Pb₂LaUS₆ (space group R3); r2SCAN+rVV10 shifted to the HSE06 gap; ordinary refractive index at 589 nm 3.02; refractive index n in the crystallographic c direction at λ = 589 nm 2.89
(NH₃)₂·H₂O (space group P2₁/c); r2SCAN+rVV10 shifted to the HSE06 gap; refractive index at 589 nm nearly normal to the bc plane 1.46; index of refraction at 589 nm for light polarized 3° from the c-axis 1.47; index of refraction along b at a wavelength of 589 nm 1.51